| Formula | Symmetry | System | Functional | Remark | Result |
|---|---|---|---|---|---|
| B2Ru5Ta3 | P4/mbm | r2SCAN-relaxed structure | r²SCAN with spin–orbit coupling + Boltzmann transport with a constant mean free path | the same calculation in r2SCAN missed its lab check; so anisotropic that a polycrystal's value can lie far from the mean | 295 K Hall concentration (unsigned, from the mean Hall coefficient) 0.227 ×10²² cm⁻³ |
| dissociative electron attachment to gas-phase SiCl3(SH) yielding Cl⁻ and SiCl2(SH) | - | - | B2GP-PLYP-D3(BJ)//ωB97X-D3(BJ) | not checked against measurements | 0 K thermochemical limit for the reaction 1.04 eV |
| non-crystalline In–Ga–Zn oxide with [In]:[Ga]:[Zn] = 2:3:1 | - | O atom (bonded to 1 In and 2 Ga; 3.03 Å from the defect) at interstitial H (charge +1; as a hydroxyl; nearest metals Ga at 2.4 Å, In at 2.4 Å, Zn at 2.5 Å, Ga at 2.6 Å and Ga at 2.9 Å) | DFT (r2SCAN) | not checked against measurements; a learned potential made the glass; without the cell's charged background, about 0.2 eV higher per unit of positive charge; with the core hole its sign may differ | initial-state ΔBE(O 1s) vs. the O mean in the defect-free film 0.46 eV; O 1s binding energy shift in the initial-state approximation, relative to the same atom without the defect 0.01 eV |
| MnP-type PtSi(010) / 7.5 Cl atoms nm⁻² / MnP-type PtSi(010) | - | from bottom to top, no twist between close-packed directions | r²SCAN + Landauer transport | this method missed its lab check on sharp joins of pure metals; an idealized interface; a lower structure may exist | RA 12.1 fΩ m²; mean electron reflectance 83.9 %; Landauer conductance per unit cross-sectional area 0.06932 ×10¹⁵ S/m² |
| Al–Kr pair (neutral atoms, isolated) | - | lowest state found, E(AB) − E(A) − E(B) | scalar-relativistic MP2 | not checked against measurements | two-body interaction energy at 3.25 Å separation 0.025 eV |
| 2H-MoS2 | P63/mmc | Ti on Mo's site | r²SCAN+rVV10 with HSE06 band edges | less sure for a partly filled d or f shell; this method missed its lab check | double acceptor level (-1/-2) above Ev 0.88 eV; double acceptor level (-1/-2) below Ec 0.60 eV |
| Co6 cluster adsorbed on the bare WC(0001) surface with W termination | - | lowest total energy among the structures sampled, no cluster-surface reaction | RPBE | the same calculation in r2SCAN+rVV10 missed its lab check; a larger cell may hold a lower, longer shape | average adatom–adatom binding energy per atom of the cluster, isolated-adatom reference (positive = attractive) 0.21 eV; single-atom removal energy, referenced to an isolated adatom on the surface 0.55 eV; formation energy per atom relative to the bulk metal 0.17 eV; E_bind per atom, free-atom reference (positive = stable) 4.18 eV; splitting energy into 4-atom + 2-atom adsorbed clusters 1.08 eV; splitting energy into 3-atom + 3-atom adsorbed clusters 0.72 eV |
| gaseous VI3 | - | name: vanadium triiodide | CCSD(T)//ωB97X-D3(BJ) | not checked against measurements; probably a little low, as the bonds to iodine come out too short | EA_v 2.83 eV; negative-ion vertical detachment energy 3.59 eV |
| polar orthorhombic HfO2 containing Zr on 25% of the cation sites in a planar arrangement, adjacent cation planes normal to the b axis being filled in turn | - | uniform P → −P switching, polar ↔ spacer layer conversion, unstressed Hf24Zr8O64 cell | r²SCAN+rVV10 | not checked against measurements; another path to the same state is lower | energy barrier for polarization reversal 95.4 meV per formula unit |
| loss of one H atom from adsorbed CH3CH2CH2CH2 to the surface, forming CH3CH2CH2CH* and H*, on Al-terminated RuAl(100) | - | - | rev-vdW-DF2 | not checked against measurements | energy of reaction with all species adsorbed separately 0.82 eV |
| Al(C2H5)2(acac) adsorbed on Al-terminated θ-CuAl2(001) | - | acac: acetylacetonate | optB88-vdW//rev-vdW-DF2 | the same calculation in rev-vdW-DF2 missed its lab check | adsorption energy E_ads (negative = bound) -2.22 eV; formation energy ΔEf with respect to solid aluminum and gaseous CH4, H2O and H2 3.63 eV |
| Nb7B6C3 | Cmmm | r2SCAN structure, axes a < c < b | hybrid DFT (HSE06) | - | ρ₀λ product along a (constant mean free path approximation) 19.7 ×10⁻¹⁶ Ω m²; (ρ₀λ)_b, constant mean free path 51.2 ×10⁻¹⁶ Ω m²; resistivity–mean free path product for transport along c, constant-λ approximation 21.5 ×10⁻¹⁶ Ω m²; resistivity-mean free path product ρλ in the constant-λ approximation (from the orientationally averaged conductivity) 25.7 ×10⁻¹⁶ Ω m² |
| wurtzite AlN with Lu on 33.3% of the cation sites | - | (0001) film at -3% biaxial strain, one quasi-random Al32Lu16N48 cell, lowest unconstrained path found for polarization reversal in 48 formula units | HSE06 on r²SCAN+rVV10 geometries | not checked against measurements | energy barrier for polarization reversal 35.0 meV per formula unit |
| formation of the [TaO(H3SiO4)(OH)3(H2O)]⁻ anion by H⁺ release from aqueous [Ta(H3SiO4)(OH)4(H2O)] | - | ligand, in any protonation state: silicate | r²SCAN-D4/SMD//B3LYP-D4 with 12 explicit outer waters | the same calculation in ωB97M-V/SMD missed its lab check; the method's mean absolute error on like measurements is 2.6 log units | acidity constant pK_a at 25 °C 6.2 |
| gas-phase abstraction TaH3Cp2 + H → TaH2Cp2 + H2 | - | - | ωB97X-D3(BJ) | - | entropy of reaction at 298 K and 1 bar 23.7 J/(mol K); zero-point energy correction to the reaction enthalpy 0.5 kJ/mol |
| thermal ALD of NiSi2 on Si-terminated NiSi2(111) from Ni(CH2CHCH2)Cp, then SiH2I2 | - | doses: 10 Pa for 2 s then 100 Pa for 10 s, with 5 s purges | a mean-field microkinetic model on rev-vdW-DF2 (worse than guessing on published processes) | this model missed its lab check; growth from the precursor alone may be false; the model has no sink for the precursor's carbon, so any that stays limits growth; some by-products' volatility is assumed; self-limited growth, off the film's composition, with solid C favoured | net growth per cycle of nickel at a deposition temperature of 300 °C 0.85 atoms/nm²; net growth per cycle of silicon at a deposition temperature of 300 °C 0.52 atoms/nm² |
| metal-ferroelectric-metal stack of (001)-oriented Pca2_1 ZrO2 and Co-terminated CoSi2(001) at zero bias | - | ferroelectric: 8 cation layers, single domain, electrodes: fluorite-type CoSi2 strained to the ferroelectric, interfaces: abrupt, polarization reference: cubic fluorite | PBEsol on r²SCAN+rVV10 geometries | the same calculation in r2SCAN+rVV10 missed its lab check; includes any change in the interface's bonding | electron barrier with polarization pointing away from the electrode minus that with it pointing toward the electrode -1.00 eV |
| α-Al2O3 | - | C-on-Al substitution (C_Al), defect charge 0, C3 point symmetry | PBEsol at r²SCAN's lattice | - | mean C–O distance (defect C to 3 O neighbours) 1.402 Å |
| AsTa | I41md | substrate-free layer, 1.21 nm thick, parallel to the (100) plane, 7-layer slab | DFT (r2SCAN) | not checked against measurements; magnetic here, unlike the bulk, perhaps spuriously | E − E_bulk per atom at 0 K 0.434 eV per atom; effective surface energy γ_eff at 0 K (excess energy per nominal area) 2.41 J/m^2 |
| amorphous ternary oxide containing indium and gallium in a mole ratio of 1 to 1 | - | O atom (bonded to 3 In; 3.91 Å from the defect) at an O vacancy holding two H (charge 0; as two H on metals; the missing O was bonded to 2 In and 1 Ga; nearest metals Ga at 1.9 Å, In at 2.1 Å, In at 2.2 Å, Ga at 3.6 Å and In at 3.7 Å) | DFT (r2SCAN) | such values missed their lab check; a learned potential made the glass | ¹⁷O quadrupole coupling C_Q (eQV_zz/h) 5.93 MHz; ηQ 0.66 |
| substitutional magnesium on an tantalum site in a-Ta4N5 | - | averaged over the different sites | RPBE on r²SCAN geometries | not checked against measurements; a learned potential made the glass; only 2 sites gave a value; sites were chosen for an easy hop of the host's atom | energy barrier for hopping into an adjacent Ta vacancy 0.30 eV |
| lone aluminum atom on a free-standing one-layer InSe membrane with one missing Se atom in the top face | - | - | rev-vdW-DF2 on r²SCAN+rVV10 geometries | not checked against measurements; a lower state that displaces an atom of the sheet isn't counted | activation energy for penetration of the sheet from its lowest-energy site 1.15 eV |
| second intermediate in the aqueous cleavage of the B-N bond of B(OH)2-NHB(NH2)2 (a cluster model of boron nitride) by HF with H3O⁺ | - | 3 further explicit waters, etchant at 1 mol/L, its parts already together, associative path; at this point: adduct | B3LYP-D4/C-PCM | - | interatomic distance r(B-N) for the bond to the departing group 1.643 Å; boron–fluorine distance in the new bond 1.428 Å; angle between the newly formed bond and the leaving-group bond 103 degrees |
| Pca2_1 HfO2:(Gd,Ce) with 12.5% Gd and 6.25% Ce on the cation sublattice and 3.12% charge-compensating V_O on the O sublattice | - | σ = 0, Hf26Gd4Ce2O62 SQS (one configuration), monodomain, direction 1 = longest axis, direction 3 = +P defined from the fluorite structure | DFT (r2SCAN) | not checked against measurements; the polar phase is strongly distorted | stiffness coefficient C11 346 GPa; stiffness coefficient C22 400 GPa; stiffness coefficient C33 390 GPa; stiffness coefficient C23 134 GPa; stiffness coefficient C13 109 GPa; stiffness coefficient C12 128 GPa |
| an isolated pair of neutral P and Ba atoms | - | lowest electronic state found, head-on collision, by centre-of-mass energy | scalar-relativistic CCSD(T) | not checked against measurements; less sure, as one determinant describes the pair poorly | minimum approach distance at an energy of 10 eV 1.697 Å |
| TaBr5 + HCl → TaBr4Cl + HBr (gas-phase protonolysis) | - | - | transition-state theory with Eckart tunneling on PBE0-D3(BJ)//ωB97X-D3(BJ) | the same calculation in ωB97M-V missed its lab check on rates | log₁₀ of the second-order rate constant (cm³ molecule⁻¹ s⁻¹) in the infinite-pressure limit at 100 °C -14.5; log₁₀ of the second-order rate constant (cm³ molecule⁻¹ s⁻¹) in the infinite-pressure limit at 200 °C -14.2; log₁₀ of the second-order rate constant (cm³ molecule⁻¹ s⁻¹) in the infinite-pressure limit at 300 °C -14.0; log₁₀ of the second-order rate constant (cm³ molecule⁻¹ s⁻¹) in the infinite-pressure limit at 400 °C -13.8 |
| beta-Ga2O3 | C2/m | vacancy–N defect pair (V_Ga–N_O), charge +3, at a 4-fold site of Ga and a 3-fold site of O, C1 but nearly Cs symmetry, local vibrational mode: the 3rd highest of 3, mostly of atoms other than the defect's N | RPBE at r²SCAN's lattice | its lab check passed, but had no case like this; the defect's name may not fit its relaxed structure | ν_harm 885 1/cm |
| hydroxylated tetragonal SrTiO3(001), SrO-ended, with 3.3 OH that bridge two Sr and 3.3 lattice OH per nm² | - | surface Sr atom (bonded to 8 O; 1.6 Å below the surface's top heavy atom; one of 8 alike) | HSE06 ΔSCF on r²SCAN+rVV10 geometries | its lab check passed, but had no case like this; the real surface's full reconstruction is left out; the surface is metastable, as it has a lower form; its calibration, in a metal, may not carry over | Sr 3d5/2 binding energy (referenced to the vacuum level, calibrated to one measured line) 136.81 eV |
| 4H-CSi | P63mc | 4H structure | HSE06 (partly with r²SCAN force constants) | - | highest phonon frequency ν_max 29.7 THz; speed of sound of the slow TA branch averaged over all directions 7.36 km/s; speed of sound of the fast TA branch averaged over all directions 7.84 km/s; directionally averaged longitudinal sound velocity 12.6 km/s |
| Si-doped polar orthorhombic (Pca2_1) ZrO2 with Si on 6.25% of the cation sites and uncompensated vacancies on 1.56% of the O sites | - | fully relaxed, one Zr30Si2O63 SQS, uniform switching through the tetragonal P4_2/nmc structure | DFT (PBEsol) | not checked against measurements | energy barrier for polarization reversal 26.4 meV per formula unit; energy of the switched state referenced to the as-built state, dopants staying on the same sites 21.1 meV per formula unit; ferroelectric polarization Ps along c, half of the total reversal 2P_s 45.3 μC cm⁻² |
| the reaction CHCO* → CH* + CO* on Ni(111) | - | - | r²SCAN+rVV10//rev-vdW-DF2 | not checked against measurements | energy of reaction with all species adsorbed separately -0.58 eV |
| amorphous Ga-Zn oxide (Ga:Zn = 1:1) | - | O atom (bonded to 2 Ga and 1 Zn; 3.62 Å from the defect) at interstitial H (charge -1; as a hydroxyl; nearest metals Ga at 2.5 Å, Ga at 2.5 Å, Zn at 2.5 Å, Zn at 2.6 Å and Zn at 2.8 Å) | DFT (r2SCAN) | such values missed their lab check; a learned potential made the glass; metals trap two of the electrons, and in HSE06 such forms are almost never as stable as charge +1 | ¹⁷O quadrupole coupling C_Q (eQV_zz/h) 5.71 MHz; ηQ 0.24 |